Computed values

LAK on r2SCAN geometries gives an O atom (bonded to 2 In and 2 Zn at 1.90 to 2.17 Å) in amorphous InGaZnO4 with a low mass density of 5.24 g cm⁻³ (defect-free, quenched sample 6) (remark: such values missed their lab check; a learned potential made the glass) a quadrupole coupling C_Q of ¹⁷O of 1.97 MHz.